Computed values

Task: estimate the HSE06-D3(BJ)//r2SCAN+rVV10 result for the reaction O-H* + Hf(OiPr)4 → O-Hf(OiPr)3* + iPrOH (Hf(OiPr)4 = tetraisopropoxohafnium) at a full inhibitor layer of bis(dimethylamino)dimethylsilane (bound by SiMe2(NMe2)2 + H* → SiC4H12N* + C2H7N; 2.1 per nm²), less one molecule per cell, on a-SiO2 with an OH site density of 4.1 sites/nm² (supercell area of 1.45 nm²) (remark: not checked against measurements; an unconfirmed saddle; crowded by its periodic images; one patch of a glass that a learned potential made; the reference layer relaxed to a lower form; the slab has a lower form).
Answer: activation energy from the adsorbed state 0.30 eV

Task: estimate the r2SCAN+rVV10 result for the reaction H* + H* → H2(g) (recombinative desorption) at the two atoms of one dimer (Si-H and Si-H) on H-terminated Si(001)-(2×1) under −1.5% biaxial strain (surface supercell of 2.29 nm²) (remark: this method missed its lab check on barriers).
Answer: forward activation energy 2.69 eV and reverse barrier from the adsorbed products 0.52 eV